Computed values

Q: What does r2SCAN+rVV10 give for ordered Na0.8Li0.2I [Immm]?
A: The mass density is 3.86 g/cc, the formation energy with respect to competing phases is 7 meV atom⁻¹ and the crystal binding energy relative to isolated atoms is 2.79 eV per atom.

Q: What does GGA-PBE give for TbB3O6 [Ibam]?
A: The mass density is 4.72 g/cc.

Q: What does GGA-PBE give for HfTaO3(BO3) [P2_1]?
A: The mass density is 7.23 g/cc, the formation energy with respect to competing phases is 83 meV atom⁻¹ and the crystal binding energy relative to isolated atoms is 7.24 eV per atom.

Task: estimate the r²SCAN result for NaInV2Cl6 [P312].
Answer: mass density 3.03 g/cc, formation energy with respect to competing phases 59 meV atom⁻¹ and crystal binding energy relative to isolated atoms 3.65 eV per atom

Task: estimate the r²SCAN result for SrRu2P2 [I4/mmm].
Answer: mass density 6.34 g/cc, formation energy with respect to competing phases -222 meV atom⁻¹, crystal binding energy relative to isolated atoms 5.28 eV per atom and DOS at the Fermi level 0.31 per eV per atom

Q: What does r²SCAN give for Rh3Pb2Bi [P-62m]?
A: The mass density is 12.20 g/cc, the formation energy with respect to competing phases is 58 meV atom⁻¹, the crystal binding energy relative to isolated atoms is 4.15 eV per atom and the DOS at the Fermi level is 0.58 per eV per atom.

Q: What does r²SCAN give for Pb4SbF11 [I4]?
A: The mass density is 7.10 g/cc, the formation energy with respect to competing phases is 19 meV atom⁻¹ and the crystal binding energy relative to isolated atoms is 4.00 eV per atom.

Task: estimate the r²SCAN result for BaPbGa2S6 [P1].
Answer: mass density 4.42 g/cc, formation energy with respect to competing phases 129 meV atom⁻¹ and crystal binding energy relative to isolated atoms 3.81 eV per atom